Simulation summary

We ran PET-OMAD-S (machine-learned potential) on orthorhombic HfZrSi<sub>2</sub>O<sub>8</sub> in #21 (-1% uniaxial strain parallel to [100]) and found that its lowest zone-centre optic mode frequency (negative when imaginary) is 100.9 cm-1.

We ran PET-OMAD-S (machine-learned potential) on wurtzite InSb in #186 (+1.5% uniaxial strain parallel to [1-100]) and found that its lowest zone-centre optic mode frequency (negative when imaginary) is 31.54 cm-1.